## rhombohedral LAO (space group R-3c), Ta-on-Al substitution (Ta_Al)
hybrid DFT (HSE06) results
distance between Ta and its nearest neighbor O in the +2 charge state: 1.95 Å
magnitude of the Ta displacement from its lattice site for defect charge +2: 0.00 Å
distance between Ta and its nearest neighbor O in the +1 charge state: 1.99 Å
magnitude of the Ta displacement from its lattice site for defect charge +1: 0.00 Å
distance between Ta and its nearest neighbor O in the 0 charge state: 2.02 Å
magnitude of the Ta displacement from its lattice site for defect charge 0: 0.00 Å

## reaction CoCp(CO)2* → Co(cyclo[CCHCHCHCH])(CO)2* + H* on Co/Si-terminated CoSi(100) precovered with 2.6 N(CH3)2 per nm², supercell area of 1.56 nm²
RPBE//rev-vdW-DF2 results
remark: an adsorbed state may be short-lived; the reactant is unbound in this method, so this means little
ETS − EIS, with the adsorbed reactant as initial state: 0.60 eV

## bare β-Si3N4(0001), band of the antisymmetric C-H stretch of CH3 bonded to N (the 3rd highest in wavenumber of 3 such; one mode per cell) at the reacting site after the step SiMe3(NMe2) → SiMe3* + NMe2*, 1.5 nm² cell
rev-vdW-DF2 results
remark: not checked against measurements; the product may have lower forms
infrared intensity per cell for polarization perpendicular to the surface: 2.8 km/mol

## hydroxylated α-Al2O3(0001) surface with 15.3 bridging OH groups per nm², C atom (in a molecule with no bond to the surface; bonded to 3 H and C) of intact adsorbed BuOH, coverage 0.73 × 10¹⁴ cm⁻²
r2SCAN+rVV10 results
shortest C–H bond length: 1.09 Å
maximum C–H bond length: 1.10 Å
internuclear distance of the carbon-carbon bond: 1.52 Å
z − z(top heavy atom of the adsorbate-free surface): 3.3 Å

## amorphous mixed oxide of indium, gallium and zinc in the atomic proportions 1:2:1, O atom (bonded to 1 In and 2 Ga; 3.86 Å from the defect) at an O vacancy with one H 2.4 Å away (charge -1; as H on metal; the missing O was bonded to 3 Ga; the metals nearest to the vacant site are Ga at 1.4 Å, Zn at 2.0 Å, Ga at 2.3 Å, Zn at 3.0 Å and Ga at 3.2 Å)
DFT (r2SCAN) results
remark: not checked against measurements; a learned potential made the glass; metals trap two of the electrons, and in HSE06 such forms are almost never as stable as charge +1; without the cell's charged background, about 0.2 eV higher per unit of positive charge; with the core hole its sign may differ
ΔEB(O 1s, initial state) with respect to the pristine-film O average: -0.08 eV
change in the atom's initial-state O 1s binding energy on introducing the defect: 0.11 eV

## HfF4(-111) surface, reaction Hf(NMe2)* + F* + HNMe2(g) → Hf(NMe2)2* + HF(g) at a top Hf atom (originally bonded to 6 F), 1.78 nm² supercell
HSE06-D3(BJ)//r2SCAN+rVV10 results
remark: not checked against measurements; a state may be metastable
ΔE of ligand uptake: 0.86 eV

## Zn diffusion along the (10-11)[1-210] symmetric tilt grain boundary in hcp Ru
RPBE results
remark: the same calculation in r2SCAN missed its lab check
Em of the Zn–vacancy complex on Ru sites, ∥ [1-210]: 1.73 eV
Em of the Zn–vacancy complex on Ru sites, ∥ [10-1-2]: 2.34 eV

## amorphous In-Zn-O with In:Zn = 2:1, O atom (bonded to 3 In and 2 Zn at 2.00 to 2.54 Å), defect-free quenched configuration #5
HSE06 on r2SCAN geometries results
remark: such values missed their lab check; a learned potential made the glass
NQCC C_Q for ¹⁷O: 2.83 MHz

## gaseous Mo(NtBu)2Me, name: bis(tert-butylimido)(methyl)molybdenum
G0W0@ωB97X-D3(BJ)//ωB97X-D3(BJ) results
remark: not checked against measurements
EB of occupied level 7 (numbered from the HOMO, degenerate levels grouped): 10.1 eV
EB of occupied level 8 (numbered from the HOMO, degenerate levels grouped): 10.3 eV
EB of occupied level 9 (numbered from the HOMO, degenerate levels grouped): 11.8 eV
EB of occupied level 10 (numbered from the HOMO, degenerate levels grouped): 12.2 eV
EB of occupied level 11 (numbered from the HOMO, degenerate levels grouped): 12.4 eV
EB of occupied level 12 (numbered from the HOMO, degenerate levels grouped): 12.7 eV

## octafluorocyclobutane adsorbed on bare GaAs(110), coverage 0.74 × 10¹⁴ cm⁻², molecular state
r2SCAN+rVV10 results
shortest adsorbate-surface F(ads)···Ga(surf) contact (non-bonded): 2.88 Å
largest C-F bond length change, adsorbed minus free molecule: 0.013 Å

## monolayer WSe2, etch step ClF3(g) → ClF2 (near the surface, with no covalent bond to it) + F (on 1 Se), where the ClF2 is held as an anion (ClF3 breaking its Cl-F bond), cell area 1.51 nm²
r2SCAN+rVV10 results
remark: charges from the smooth valence density
net Bader charge on the atoms originating from the gas at the transition state: -0.42 e
total QTAIM charge of the gas-derived atoms with the reaction products adsorbed: -1.39 e

## hydroxylated (101) face of α-cristobalite SiO2 with 4.9 OH nm⁻² present as single silanols, band of the Si-O stretch of OH bonded to Si (mixed with the bend of OH bonded to Si; motion of the slab's own bonds; the lower in wavenumber of 2 such; one mode per cell) at the reacting site before the step O-HfCl3* + Me2NNH2 → O-HfCl2(NHNMe2)* + HCl (earlier: HfCl4 binds at O-H and loses Cl as HCl), 1.6 nm² surface cell
r2SCAN+rVV10 results
remark: such values missed their lab check in r2SCAN+rVV10
harm. freq.: 890 cm-1

## gas-phase protolysis Pt(CH3)CpF2 + HF → PtCpF3 + CH4
r2SCAN-D4//ωB97X-D3(BJ) results
remark: the same calculation in ωB97M-V missed its lab check on transition metals' reaction enthalpies
enthalpy of reaction at 298 K: 42.9 kJ/mol

## aqueous equilibrium [Pb(SO4)(H2O)3] + SO4²⁻ + H2O ⇌ [Pb(SO4)2(H2O)4]²⁻, ligand, in any protonation state: sulfate
PBE0-D3(BJ)/SMD//B3LYP-D4 with 12 explicit outer waters results
remark: the same calculation in ωB97M-V/SMD missed its lab check; the method's mean absolute error on like measurements is 3.3 log units
log10 of the stability constant at 25 °C: 2.7

## rutile germania, Tc-on-Ge substitution (Tc_Ge), charge 0, spin 3/2, about D2h symmetry, nucleus: O with 2 Ge at 1.86 to 1.89 Å and 1 Tc at 1.97 Å, 1.97 Å from the atom with the most spin, mean of 4 alike
hybrid DFT (HSE06) results
¹⁷O isotropic hyperfine coupling constant: 0.04 MHz
¹⁷O dipolar hyperfine coupling T (A∥ = a_iso + 2T): -3.56 MHz
oxygen-17 quadrupole coupling constant (QCC): 6.78 MHz
asymmetry parameter η: 0.48
Voronoi spin population of the atom: 0.091 electrons
site-projected net spin of p character (PAW sphere): 0.043 electrons

## wurtzite gallium nitride (space group P63mc), N–Fe complex (N_i–Fe_Ga), net spin moment: 4 μB for charge +2, 3 μB for charge +1
DFT (r2SCAN) results
remark: the spin is unsure; may be a broken-symmetry spin state; one charge would lose its carrier to a band; this method missed its lab check
(2+/+) level relative to the valence band maximum: -0.24 eV
(2+/+) level's depth below the conduction band minimum: 2.61 eV

## amorphous mixed oxide of indium, gallium and zinc in the atomic proportions 3:2:1, H atom (neighbours In at 1.87 Å (which has 5 O), In at 1.97 Å (5 O); nearest O at 2.55 and 2.71 Å) at an O vacancy holding one H (charge +1; as H on metal; the missing O was bonded to 2 In and 1 Ga; nearest metals In at 1.9 Å, In at 2.1 Å, Ga at 2.7 Å, Ga at 3.1 Å and Ga at 3.4 Å)
DFT (r2SCAN) results
remark: such values missed their lab check, which had only other elements; a learned potential made the glass
NQCC C_Q for ²H: 0.060 MHz
electric field gradient asymmetry parameter: 0.18

## amorphous indium tin zinc oxide (In:Sn:Zn = 4:1:1 in atomic ratio) with interstitial hydrogen, 150-atom supercell, sample 4
hybrid DFT (HSE06) results
remark: a learned potential made the glass; the activation energy is too high, to judge by measurements on In-Ga-Zn oxides
long-range migration enthalpy Em from the ground-state site, q = +1: 1.25 eV

## reaction [Si(OH)3–OB(OH)3]⁻(aq) + H2PO4⁻(aq) (Si–O cleavage, borosilicate glass cluster model), explicit solvation by 3 further H2O, 1 mol dm⁻³ etchant, by an associative mechanism
ωB97M-V/C-PCM//B3LYP-D4 results
remark: this method missed its lab check; continuum solvation is poor at so high a charge
ΔG‡(25 °C, largest rise from reactants or any earlier minimum): 59.3 kJ/mol
base-10 logarithm of the per-bond Eyring rate in s⁻¹ at 25 °C and an etchant concentration of 1 mol L⁻¹: 2.4

## HZO (space group Pc), Y–Ta complex (Y_Hf–Ta_Hf), polar orthorhombic phase, Hf and Zr in alternate (001) planes, charge 0, atom: Y with 7 O at 2.15 to 2.35 Å, part of the defect
r2SCAN ΔSCF results
remark: such values missed their lab check, which had only other elements
ΔEB(Y 3d) relative to Y_Hf (q = -1): 0.23 eV
Y 3d BE shift due to initial-state effects, relative to the Y-on-Hf defect at q = -1: 0.23 eV
final-state contribution to the Y 3d core-level shift relative to Y on the Hf site in charge state -1: 0.00 eV

## Pca2₁ Hf0.5Zr0.5O2 with Ca on 6.25% and Ta on 12.5% of the cation sites, no applied stress, one SQS realization with cell contents Hf13Zr13Ta4Ca2O64
DFT (LDA) results
one third of the trace of the static dielectric tensor at fixed strain: 23.9
static relative permittivity εr along the long axis a at constant strain: 21.0
ε22^S (static): 26.5
polar-axis (c) static dielectric constant, strain-clamped: 24.1

## bare (110)-oriented molybdenum surface, C atom (bonded to 2 H and 2 C) of intact adsorbed (2,4-dimethylpentadienyl)(ethylcyclopentadienyl)ruthenium, coverage 0.89 × 10¹⁴ cm⁻²
r2SCAN ΔSCF on r2SCAN+rVV10 geometries results
remark: not checked against measurements; partly dissociated, with a bond stretched by over 18%
core-level C 1s binding-energy shift (relative to C bonded to 2 H and 2 C in gaseous Ru(EtCp)(dmpd), after adding the adsorbate-free surface's work function): -0.67 eV
final-state (screening) part of the C 1s shift (relative to C bonded to 2 H and 2 C in gaseous Ru(EtCp)(dmpd), after adding the adsorbate-free surface's work function): -2.09 eV

## Ti at the coincidence interface of Ir(111) with TiN(001), one solute atom per 1.02 nm², matched at 16:11 surface cells, rotated by 4.3°, TiN strained by 3.6% and 0.3%
DFT (r2SCAN) results
remark: not checked against measurements; an idealized interface, with no sites tried inside the TiN
free-surface segregation energy of a substitutional solute in iridium, segregated to the Ir fracture surface (negative if bound): -0.38 eV

## the reaction Al(acac)Cl2* → AlCl2* + acac* on Al-terminated Ni2Al3(10-11), acac: acetylacetonate
rev-vdW-DF2 results
remark: this method puts whole depositions too far uphill
reaction energy with each species adsorbed separately: 0.46 eV